DFT results

MACE-MPA-0 (machine-learned potential) gives IrPt$_{5}$ (C2/m, no. 12) (under 16 GPa pressure) a bulk modulus of 352 GPa.
PBEsol gives ScCr$_{2}$AlO$_{6}$ (R3, no. 146) a bulk modulus of 224 GPa.
PBEsol predicts that Sc4LiAg3 (P4/mmm) has a bulk modulus of 68 GPa.
As measured, Mn3Pt (Pm-3m) has a bulk modulus of 111 GPa. r2SCAN gives Mn3Pt (Pm-3n) (remark: not the ground state) a bulk modulus of 124 GPa.
PET-MAD-S 1.6 (machine-learned potential) gives RhIn$_{2}$ (Fddd, no. 70) a bulk modulus of 94 GPa.
MACE-MPA-0 (machine-learned potential) predicts that Ti$_{2}$PtAl$_{3}$ (R-3m, no. 166) has a bulk modulus of 154 GPa.
SG4 predicts that Ti3Fe2Pd (P4/mmm) has a bulk modulus of 192 GPa.
PET-MAD-S 1.6 (machine-learned potential) gives Rb$_{2}$MgBr$_{2}$Cl$_{2}$ (I4/mmm, no. 139) a bulk modulus of 21 GPa.
SevenNet-l3i5 (machine-learned potential) gives Sc$_{4}$NbP$_{5}$ (Immm, no. 71) a bulk modulus of 114 GPa.
MACE-MPA-0 (machine-learned potential) predicts that PdAuIn$_{2}$ (P-3m1, no. 164) has a bulk modulus of 73 GPa.
MACE-MPA-0 (machine-learned potential) predicts that Ni$_{2}$Pd (P2/m, no. 10) has a bulk modulus of 186 GPa.
r2SCAN predicts that FeMn$_{2}$Si$_{2}$ (Immm, no. 71) (in the FeTi$_{2}$Si$_{2}$ lattice) has a bulk modulus of 59 GPa.
r2SCAN predicts that Mo$_{3}$Ru$_{2}$Cu$_{3}$ (R32, no. 155) has a bulk modulus of 223 GPa.
EAM (force field) gives Cu$_{3}$Ag (Pmm2, no. 25) a bulk modulus of 114 GPa.
PBEsol gives MnRhGa (Pnma, no. 62) (remark: not the ground state) a bulk modulus of 150 GPa.
PBEsol gives WCr2PtP (P4/mmm) a bulk modulus of 155 GPa.
MACE-MPA-0 (machine-learned potential) predicts that BaSrYFeO$_{6}$ (F-43m, no. 216) has a bulk modulus of 110 GPa.
PET-MAD-S 1.6 (machine-learned potential) gives SrAgAl (P-62m, no. 189) a bulk modulus of 45 GPa.
PBEsol gives In$_{4}$Ga$_{2}$N$_{3}$As$_{3}$ (P-4m2, no. 115) a bulk modulus of 89 GPa.
r2SCAN predicts that Mg$_{3}$Hg$_{3}$Se$_{5}$Te (P3m1, no. 156) (in the Cd$_{3}$Hg$_{3}$Se$_{5}$Te lattice) has a bulk modulus of 39 GPa.
PET-OMAD-S+D3(BJ) (machine-learned potential) predicts that LaH$_{2}$Br (R-3m, no. 166) has a bulk modulus of 44 GPa.
HSE06 predicts that ScBiTe (P4/nmm, no. 129) has a bulk modulus of 65 GPa.
GFN1-xTB (tight binding) gives Ge$_{5}$C$_{3}$ (P-43m, no. 215) a bulk modulus of 121 GPa.
SevenNet-0 (machine-learned potential) gives LaGeTaO$_{6}$ (P4$_{2}$nm, no. 102) a bulk modulus of 160 GPa.